Simulation summary

When the reaction Si2H6* + Cl* → SiH3SiH2* + HCl* on Mo/Si-terminated tetragonal MoSi2(110) is calculated with harmonic transition-state theory on rev-vdW-DF2 (remark: this method missed its lab check on barriers; an adsorbate has partly split), the log10(kf/s⁻¹) at 200 °C, per site at unit coverages is 1.5, the log10(kf/s⁻¹) at 300 °C, per site at unit coverages is 3.5, the log10(kf/s⁻¹) at 400 °C, per site at unit coverages is 4.9 and the log10 of the reverse reaction rate per site in s⁻¹ at unit coverages and 300 °C is 10.6. When BHI2(a) → BHI(a) + I(a) on the Mo(321) facet is calculated with harmonic transition-state theory on RPBE//rev-vdW-DF2 (remark: no saddle, as the path falls straight to the products; further bonds break past the saddle), the log₁₀ of the forward rate constant kf (s⁻¹) at 200 °C is 11.6, the log₁₀ of the forward rate constant kf (s⁻¹) at 300 °C is 11.8, the log₁₀ of the forward rate constant kf (s⁻¹) at 400 °C is 11.9, the log10 of the reverse reaction rate per site in s⁻¹ at unit coverages and 300 °C is -12.6 and the log10 of the reactive sticking coefficient at 300 °C is -0.9. We ran harmonic transition-state theory on r2SCAN+rVV10//rev-vdW-DF2 on the elementary step cyclo[CCH(O)CHCHCHCH2]* → cyclo[CCH(O)CHCHCHCH]* + H* on the Rh(211) surface (remark: the same calculation in rev-vdW-DF2 missed its lab check on barriers; the slab's lower magnetic state isn't used) and found that its log₁₀ of the forward rate constant kf (s⁻¹) at 200 °C is 6.8, its log₁₀ of the forward rate constant kf (s⁻¹) at 300 °C is 8.0, its log₁₀ of the forward rate constant kf (s⁻¹) at 400 °C is 8.9 and its log10 of the reverse reaction rate per site in s⁻¹ at unit coverages and 300 °C is 3.5. We ran harmonic transition-state theory on r2SCAN+rVV10//rev-vdW-DF2 on the surface reaction of acac ligands with adsorbed CH3OH to adsorbed Hacac and CH3O on Ru(10-15) (Hacac: acetylacetone (enol), acac: acetylacetonate) (remark: the same calculation in rev-vdW-DF2 missed its lab check on barriers; a lower minimum lies just before the saddle) and found that its log10(kf/s⁻¹) at 200 °C, per site at unit coverages is 9.2, its log10(kf/s⁻¹) at 300 °C, per site at unit coverages is 9.7 and its log10(kf/s⁻¹) at 400 °C, per site at unit coverages is 10.0. We ran harmonic transition-state theory on rev-vdW-DF2 on the reaction Ir(MeCp)(cod)* → Ir(cyclo[C(CH2)CHCHCHCH])(cod)* + H* on Ir(211) (cod: 1,5-cyclooctadiene) (remark: this method missed its lab check on barriers) and found that its log₁₀ of the forward rate constant kf (s⁻¹) at 200 °C is 8.8, its log₁₀ of the forward rate constant kf (s⁻¹) at 300 °C is 9.5, its log₁₀ of the forward rate constant kf (s⁻¹) at 400 °C is 10.0, its log10 of the reverse reaction rate per site in s⁻¹ at unit coverages and 300 °C is 0.1 and its log10 of the reactive sticking coefficient at 300 °C is 0.0. When the reaction CH3CH(CH3)NCHCNC(CH3)CH3* → CH3CH(CH3)NCHCNC(CH2)CH3* + H* on Ni(111) is calculated with harmonic transition-state theory on optB88-vdW//rev-vdW-DF2 (remark: the same calculation in rev-vdW-DF2 missed its lab check on barriers), the log₁₀ of the forward rate constant kf (s⁻¹) at 200 °C is 3.8, the log₁₀ of the forward rate constant kf (s⁻¹) at 300 °C is 5.2, the log₁₀ of the forward rate constant kf (s⁻¹) at 400 °C is 6.2 and the log10 of the reverse reaction rate per site in s⁻¹ at unit coverages and 300 °C is 6.8. We ran harmonic transition-state theory on optB88-vdW//rev-vdW-DF2 on the reaction Ir(acac)3* → Ir(acac)2* + acac* on Si-terminated IrSi(011) (axes b < a < c) (acac: acetylacetonate) (remark: the same calculation in rev-vdW-DF2 missed its lab check on barriers; DFT didn't follow the whole path) and found that its log₁₀ of the forward rate constant kf (s⁻¹) at 200 °C is 0.0, its log₁₀ of the forward rate constant kf (s⁻¹) at 300 °C is 2.2, its log₁₀ of the forward rate constant kf (s⁻¹) at 400 °C is 3.9, its log10 of the reverse reaction rate per site in s⁻¹ at unit coverages and 300 °C is -26.2 and its log10 of the reactive sticking coefficient at 300 °C is -0.9. We ran harmonic transition-state theory on RPBE//rev-vdW-DF2 on the reaction CoCp2* → Co(cyclo[CCHCHCHCH])(Cp)* + H* on Co/Si-terminated CoSi(100) precovered with 20.5 Co per nm² (simulation cell of 1.56 nm² in the surface plane) (remark: may include the slab's own magnetism; it may split as it lands; may be too fast, as any rise to the separated fragments isn't counted) and found that its log₁₀ of the forward rate constant kf (s⁻¹) at 200 °C is 3.7, its log₁₀ of the forward rate constant kf (s⁻¹) at 300 °C is 5.4 and its log₁₀ of the forward rate constant kf (s⁻¹) at 400 °C is 6.5. When the reaction SiHF2* → SiHF* + F* on Si-terminated Mo3Si(110) is calculated with harmonic transition-state theory on rev-vdW-DF2 (remark: this method missed its lab check on barriers), the log₁₀ of the forward rate constant kf (s⁻¹) at 200 °C is 7.7, the log₁₀ of the forward rate constant kf (s⁻¹) at 300 °C is 8.6, the log₁₀ of the forward rate constant kf (s⁻¹) at 400 °C is 9.2 and the log10 of the reverse reaction rate per site in s⁻¹ at unit coverages and 300 °C is 10.2. When the reaction ScCl* → Sc* + Cl* on Sc/Si-terminated ScSi(010) (axes c < a < b) is calculated with harmonic transition-state theory on optB88-vdW//rev-vdW-DF2 (remark: the same calculation in rev-vdW-DF2 missed its lab check on barriers; the program warned about an electronic state), the log₁₀ of the forward rate constant kf (s⁻¹) at 200 °C is 4.8, the log₁₀ of the forward rate constant kf (s⁻¹) at 300 °C is 6.2, the log₁₀ of the forward rate constant kf (s⁻¹) at 400 °C is 7.2 and the log10 of the reverse reaction rate per site in s⁻¹ at unit coverages and 300 °C is 11.2. We ran harmonic transition-state theory on RPBE//rev-vdW-DF2 on the reaction Ni(tmeda)(CH3)Cl* → Ni(tmeda)Cl* + CH3* on Al/Ni-terminated NiAl(110) (tmeda: tetramethylethylenediamine) (remark: a bond is so stretched that an adsorbate may be little more than its pieces; the saddle has no imaginary mode on a rigid slab) and found that its log₁₀ of the forward rate constant kf (s⁻¹) at 200 °C is 11.0, its log₁₀ of the forward rate constant kf (s⁻¹) at 300 °C is 11.4 and its log₁₀ of the forward rate constant kf (s⁻¹) at 400 °C is 11.7. We ran harmonic transition-state theory on r2SCAN+rVV10//rev-vdW-DF2 on the reaction Zn(Me-amd)* → Zn* + Me-amd* on Cu(111) (Me-amd: N,N'-dimethylacetamidinate) (remark: the same calculation in rev-vdW-DF2 missed its lab check on barriers; the saddle has no imaginary mode on a rigid slab) and found that its log₁₀ of the forward rate constant kf (s⁻¹) at 200 °C is 11.3, its log₁₀ of the forward rate constant kf (s⁻¹) at 300 °C is 11.5, its log₁₀ of the forward rate constant kf (s⁻¹) at 400 °C is 11.6 and its log10 of the reverse reaction rate per site in s⁻¹ at unit coverages and 300 °C is 11.4. We ran harmonic transition-state theory on optB88-vdW//rev-vdW-DF2 on the reaction AlH(CH3)2F* + TaF4* → Ta(CH3)F4* + AlH(CH3)F* on Al-terminated Al3Ta(110) (remark: the same calculation in rev-vdW-DF2 missed its lab check on barriers) and found that its log10(kf/s⁻¹) at 200 °C, per site at unit coverages is -5.4, its log10(kf/s⁻¹) at 300 °C, per site at unit coverages is -2.7, its log10(kf/s⁻¹) at 400 °C, per site at unit coverages is -0.8 and its log10 of the reverse reaction rate per site in s⁻¹ at unit coverages and 300 °C is -0.5. We ran harmonic transition-state theory on RPBE//rev-vdW-DF2 on the reaction Ta((CH3)3CN)(N(CH3)2)* → Ta(N(CH3)2)* + (CH3)3CN* on Si-terminated TaSi2(10-12) and found that its log₁₀ of the forward rate constant kf (s⁻¹) at 200 °C is -2.6, its log₁₀ of the forward rate constant kf (s⁻¹) at 300 °C is 0.1, its log₁₀ of the forward rate constant kf (s⁻¹) at 400 °C is 2.1 and its log10 of the reverse reaction rate per site in s⁻¹ at unit coverages and 300 °C is 2.3. When the reaction Al(C2H5)3Cl* + Ti(N(CH3)2)2Cl* → Ti(N(CH3)2)2(C2H5)Cl* + Al(C2H5)2Cl* on Al-terminated Al3Ti(110) is calculated with harmonic transition-state theory on optB88-vdW//rev-vdW-DF2 (remark: the same calculation in rev-vdW-DF2 missed its lab check on barriers; only an estimate, as no saddle converged), the log10(kf/s⁻¹) at 200 °C, per site at unit coverages is -1.0, the log10(kf/s⁻¹) at 300 °C, per site at unit coverages is 1.1, the log10(kf/s⁻¹) at 400 °C, per site at unit coverages is 2.5 and the log10 of the reverse reaction rate per site in s⁻¹ at unit coverages and 300 °C is 3.8. When SiFCH3* -> SiCH3* + F* on δ-Ni2Si(100) with Ni termination, in the b < a < c setting is calculated with harmonic transition-state theory on rev-vdW-DF2 (remark: this method missed its lab check on barriers), the log₁₀ of the forward rate constant kf (s⁻¹) at 200 °C is 4.6, the log₁₀ of the forward rate constant kf (s⁻¹) at 300 °C is 6.1, the log₁₀ of the forward rate constant kf (s⁻¹) at 400 °C is 7.2 and the log10 of the reverse reaction rate per site in s⁻¹ at unit coverages and 300 °C is 8.5.